Computed values

Q: What does DFT (PBE) give for Os3NiSb3As5 (Pm, monoclinic) (using the Fe3NiSb3As5 cell parameters) (remark: doubtful: the average over energy may be far from the value at the Fermi level itself, and can even change the other way)?
A: The electronic DOS in a window of about ±0.4 eV centered on the Fermi energy is 0.247 states/eV per atom.

Q: What does DFT-LDA give for Mn2Fe3Ni7 (Fmmm, orthorhombic) (ε_biax = +1% in the (001) plane)?
A: The electronic DOS in a window of about ±0.4 eV centered on the Fermi energy is 1.253 states/eV per atom, the spin polarization around the Fermi energy is -1.56 % and the maximum atom-resolved spin moment is 2.513 μ_B.

Q: What does DFT (PBE) give for MnAl6 (Cmcm) (+2.25% biaxial strain in the (001) plane, other dimensions held)?
A: The electronic DOS in a window of about ±0.4 eV centered on the Fermi energy is 0.357 states/eV per atom, the strain energy is 11.52 meV atom⁻¹ and the half-trace of the in-plane stress tensor (compression negative) is 5.084 GPa.

Q: What does DFT-LDA give for Si5C7 (Amm2, orthorhombic) (1.5 GPa)?
A: The electronic DOS in a window of about ±0.4 eV centered on the Fermi energy is 0.243 states/eV per atom.

Q: What does r2SCAN meta-GGA give for In6PAs2Sb3 (Cm, monoclinic) (ε_biax = -1% in the (100) plane)?
A: The electronic DOS in a window of about ±0.4 eV centered on the Fermi energy is 0.386 states/eV per atom, the strain energy is 1.502 meV atom⁻¹ and the half-trace of the in-plane stress tensor (compression negative) is -0.969 GPa.

Task: estimate the DFT (PBE) result for W2SO9 (Cmmm) (remark: doubtful).
Answer: electronic DOS in a window of about ±0.4 eV centered on the Fermi energy 0.156 states/eV per atom

Q: What does MS2 give for Hf3TaSi8 (C222, orthorhombic) (using the Ti3TaSi8 cell parameters)?
A: The electronic DOS in a window of about ±0.4 eV centered on the Fermi energy is 0.201 states/eV per atom.

Q: What does DFT (PBE) give for CsW2N6 (Fd-3m, cubic) (7.5 GPa)?
A: The electronic DOS in a window of about ±0.4 eV centered on the Fermi energy is 0.950 states/eV per atom.